Calculations on In₆S₂Te₇ in C2/m with SG4 (remark: doubtful: it includes the strain energy of another functional's geometry) yield a ΔEf of -0.25 eV per atom. With r2SCAN, we obtain for AgInGeS4 in I-4 a ΔEf of -0.51 eV per atom. With PBEsol, we obtain for Sn2Sb2Te3S2 in Cm a ΔEf of -0.19 eV per atom. Calculations on Ca₃Mo₂O₇ in I4/mmm with r2SCAN yield a ΔEf of -2.62 eV per atom.